Sr2CuNiGeSi (space group Pmm2, No. 25) / DFT (r2SCAN) (remark: doubtful: the cell and its end members may not have kept one structure) / energy of mixing ΔE_mix (reference states: Sr2Ni2GeSi and Sr2Cu2GeSi, both in space group P4mm) 25.54 meV/atom